First-principles data

* Sr2Au6AlSi (space group R-3m), gold-197 Mössbauer spectra: DFT (r2SCAN) Au quadrupole splitting -2.25 mm/s, electric field gradient Vzz at Au -20.7 ×10²¹ V/m², Au quadrupolar asymmetry parameter ηQ 0.41
* Ba2Mg6RhZn (space group R-3m): DFT (r2SCAN) Ba 5p electron count per atom (filled states) 6.0, barycentre of the filled part of the Ba 5p band referenced to the Fermi energy -14.29 eV, Rh 4d electron count per atom (filled states) 9.1, barycentre of the filled part of the Rh 4d band referenced to the Fermi energy -2.17 eV, Zn 3d electron count per atom (filled states) 10, barycentre of the filled part of the Zn 3d band referenced to the Fermi energy -7.30 eV
* SmBi2O4Br (space group P4/mmm): DFT (r2SCAN) polaron mass for holes 2.0 m_0
* FeO3 (space group C2/m): r²SCAN+U+rVV10 shifted to the HSE06 gap threshold energy for direct absorption of 1 per micrometer 2.87 eV, calculated onset–gap separation (E_onset − E_gap) 0.15 eV, threshold energy for direct absorption of 10 per micrometer 3.05 eV, α_dir(589 nm) 0.00 per μm, ideal solar conversion efficiency of a 0.5 micron thick PV cell without phonon-assisted absorption 5.7 %
* AlRuO4 (space group P2_1/c), V_Ru (q = 0) center, in the ruthenium-rich limit: DFT (r2SCAN) (remark: ends as Al on Ru's site, 4.5 Å from a vacancy of Al) variation of the total magnetic moment 4 μ_B
* HfAuSi (space group C2/m): DFT (r2SCAN) Au quadrupolar coupling magnitude 120 MHz, frequency of the uppermost Au NQR line 63.0 MHz
* CaLaAuTe3 (space group P2_1/m), gold-197 Mössbauer spectra: r²SCAN+rVV10 Au quadrupole splitting 1.15 mm/s, electric field gradient Vzz at Au 10.6 ×10²¹ V/m², Au quadrupolar asymmetry parameter ηQ 0.40
* Ru2IrGa4 (space group I4/mmm): DFT (r2SCAN) electric field gradient Vzz at Ru 2.66 ×10²¹ V/m², Ru quadrupolar asymmetry parameter ηQ 0.84, Ru quadrupolar coupling magnitude 29.6 MHz, frequency of the uppermost Ru NQR line 8.04 MHz, electric field gradient Vzz at Ir 16.6 ×10²¹ V/m², Ir quadrupolar asymmetry parameter ηQ 0.00
* SrRuOsO6 (space group P312): DFT (r2SCAN) rms atomic displacement of strontium per Cartesian direction at 0 K 0.042 Å, rms atomic displacement of ruthenium per Cartesian direction at 0 K 0.032 Å, rms atomic displacement of osmium per Cartesian direction at 0 K 0.028 Å, rms atomic displacement of oxygen per Cartesian direction at 0 K 0.056 Å
* In2MoO6 (space group P4_2/mnm): r²SCAN with spin–orbit coupling (remark: The undoped crystal's own electrons and holes change the coefficient by 10 μV/K or more up to 10¹⁸ per cm³ at 900 K, and the second set's often at heavier doping and lower temperature too. Those values hang on the gap, and on giving electrons and holes the same relaxation time. r2SCAN usually makes a gap too narrow. HSE06 gives these bands a gap of 2.32 eV) undoped Seebeck coefficient at 600 K -651 μV K⁻¹
* SrLa3Ir (space group Imma): DFT (r2SCAN) Ir quadrupolar coupling magnitude 350 MHz, frequency of the uppermost Ir NQR line 175 MHz
* BiI3 on PbI2: r²SCAN+rVV10 with HSE06 band edges (remark: this method failed a lab check: barrier for holes) valence band lineup (PbI2 measured from BiI3) 0.016 eV
* Sc3PtCu2In3 (space group P-62m): DFT (r2SCAN) electric field gradient Vzz at Pt 17.7 ×10²¹ V/m², Pt quadrupolar asymmetry parameter ηQ 0.00
* KHg(CN)2Cl·H2O (space group Pnma): r²SCAN+rVV10 Hg quadrupolar coupling magnitude 810 MHz, frequency of the uppermost Hg NQR line 405 MHz
* SrCrIrO6 (space group P312): r²SCAN shifted to the HSE06 gap α_dir(589 nm) 44 per μm
* VCrNiIr (space group Pmmm): r²SCAN with spin–orbit coupling local orbital moment on Ir for spin quantisation along the a axis -0.012 μ_B, Cr orbital moment for magnetization along the b axis -0.008 μ_B